Computed values

Task: estimate the LAK on r²SCAN geometries result for an In atom (bonded to 6 O; 3.28 Å from the defect) at interstitial H (charge +1; as a hydroxyl; nearest metals Ga at 2.4 Å, In at 2.6 Å, In at 2.8 Å, Zn at 2.9 Å and Ga at 3.1 Å) in a-InGaZnO4 obtained at a quenching rate of 270 K ps⁻¹ (remark: such values missed their lab check, which had only other elements; a learned potential made the glass).
Answer: ¹¹⁵In nuclear quadrupole coupling constant (C_Q) 158 MHz

Q: What does LAK on r²SCAN geometries give for an In atom (neighbours O at 2.12, 2.14, 2.15, 2.18 and 2.18 Å; nearest metal In at 3.18 Å; 2.69 Å from the defect) at interstitial H (charge +1; as a hydroxyl; nearest metals In at 2.7 Å, In at 2.7 Å, In at 2.8 Å, In at 3.1 Å and In at 3.3 Å) in amorphous-phase In2O3 (remark: such values missed their lab check, which had only other elements; a learned potential made the glass; includes a lasting rearrangement of the glass)?
A: The ¹¹⁵In nuclear quadrupole coupling constant (C_Q) is 192 MHz and the quadrupolar asymmetry is 0.31.

Task: estimate the HSE06 on r²SCAN geometries result for an In atom (bonded to 4 O and 1 H; to 4 O without the defect; 2.18 Å from the defect) at interstitial H (charge -1; as H on metal; nearest metals In at 1.8 Å, In at 2.2 Å, Zn at 2.4 Å, In at 2.5 Å and In at 3.1 Å) in amorphous In-Ga-Zn oxide (In:Ga:Zn = 4:2:3) (remark: such values missed their lab check, which had only other elements; a learned potential made the glass; usually not the lowest form at this charge).
Answer: ¹¹⁵In nuclear quadrupole coupling constant (C_Q) 149 MHz